Simulation summary

With DFT-HSE06, we obtain for the sodium thallium calcium chloride Na₃Tl₃CaCl₈ (R-3m, no. 166) a calculated minimum direct band gap of 4.29 eV, a calculated electronic band gap E_g with SOC included of 3.68 eV and a calculated lowest direct bandgap including spin-orbit interaction of 4.10 eV.
With r2SCAN+rVV10, we obtain for RbK2LaI6 (R3) a calculated minimum direct band gap of 3.72 eV and a calculated electronic band gap E_g with SOC included of 3.39 eV.
Calculations on CsVH₂Br₈ (P-1, no. 2) with DFT-HSE06 yield a calculated minimum direct band gap of 1.37 eV and a calculated electronic band gap E_g with SOC included of 1.26 eV.
Calculations on Rb₂Na₂TeSe (P4mm, no. 99) with DFT-HSE06 yield a calculated minimum direct band gap of 2.81 eV, a calculated electronic band gap E_g with SOC included of 2.54 eV and a calculated lowest direct bandgap including spin-orbit interaction of 2.57 eV.
Calculations on CuCr(PO₄)₂ (P2₁/m, no. 11) with DFT-HSE06 yield a calculated minimum direct band gap of 0.65 eV.
With DFT-HSE06, we obtain for TiCrRuAl intermetallic (F-43m, no. 216) a calculated minimum direct band gap of 0.69 eV.
Calculations on AlICl₆ (P2₁, no. 4) with DFT-HSE06 yield a calculated minimum direct band gap of 3.46 eV, a calculated electronic band gap E_g with SOC included of 3.30 eV and a calculated lowest direct bandgap including spin-orbit interaction of 3.35 eV.
Calculations on Ge(N₂H₆)F₆·H₂O (Pnma, no. 62) with DFT-HSE06 yield a calculated minimum direct band gap of 8.20 eV and a calculated electronic band gap E_g with SOC included of 8.17 eV.
With DFT-HSE06, we obtain for the cesium rubidium copper bromide CsRbCuBr₄ (P2₁/m, no. 11) a calculated minimum direct band gap of 1.57 eV.
Calculations on C₁₂H₁₀O₄ (P-1, no. 2) with DFT-HSE06 yield a calculated minimum direct band gap of 3.20 eV and a calculated electronic band gap E_g with SOC included of 3.06 eV.
With DFT-HSE06, we obtain for LiYb2Cl5 (C2/c) a calculated minimum direct band gap of 3.79 eV, a calculated electronic band gap E_g with SOC included of 3.15 eV and a calculated lowest direct bandgap including spin-orbit interaction of 3.15 eV.
With r2SCAN+rVV10, we obtain for KHgSbS₃ (C2/c, no. 15) a calculated minimum direct band gap of 2.19 eV and a calculated electronic band gap E_g with SOC included of 1.91 eV.
With DFT-r2SCAN, we obtain for CsSi(P2O7)F (P21) a calculated minimum direct band gap of 6.19 eV.
Calculations on the calcium ruthenium fluoride CaRuF₅ (C2/c, no. 15) with DFT-HSE06 yield a calculated minimum direct band gap of 2.69 eV.
Calculations on silicon ditelluride (I-42d, no. 122) with DFT-HSE06 yield a calculated minimum direct band gap of 2.15 eV, a calculated electronic band gap E_g with SOC included of 1.36 eV and a calculated lowest direct bandgap including spin-orbit interaction of 1.95 eV.
Calculations on the barium cobalt oxide Ba₂CoO₄ (Cmcm, no. 63) with r2SCAN+U yield a calculated minimum direct band gap of 1.84 eV.
Calculations on C₁₆H₁₇N₅O₂ (Cc, no. 9) with DFT-HSE06 yield a calculated minimum direct band gap of 3.71 eV and a calculated electronic band gap E_g with SOC included of 3.68 eV.
Calculations on the potassium bismuth copper chloride KBiCu₂Cl₆ (R-3, no. 148) with DFT-HSE06 yield a calculated minimum direct band gap of 3.53 eV, a calculated electronic band gap E_g with SOC included of 2.55 eV and a calculated lowest direct bandgap including spin-orbit interaction of 2.61 eV.
With DFT-HSE06, we obtain for the calcium bismuth tantalum oxide CaBiTaO₅ (Pbca, no. 61) a calculated minimum direct band gap of 4.36 eV, a calculated electronic band gap E_g with SOC included of 4.03 eV and a calculated lowest direct bandgap including spin-orbit interaction of 4.04 eV.
Calculations on the cesium barium uranium sulfide Cs₃Ba₂US₆ (C2/m, no. 12) with DFT-HSE06 yield a calculated minimum direct band gap of 2.78 eV.
With DFT-HSE06, we obtain for the lithium calcium gadolinium sulfide LiCaGdS₃ (C2/m, no. 12) a calculated minimum direct band gap of 2.63 eV.
With DFT-HSE06, we obtain for the lithium neptunium tin chloride Li₂NpSnCl₈ (P-1, no. 2) a calculated minimum direct band gap of 2.23 eV.
With DFT-HSE06, we obtain for LiScGeO₄ (Pnma, no. 62) a calculated minimum direct band gap of 5.96 eV and a calculated electronic band gap E_g with SOC included of 5.96 eV.
Calculations on CoTi₃V₂(PO₄)₆ (P1, no. 1) with DFT-HSE06 yield a calculated minimum direct band gap of 1.73 eV.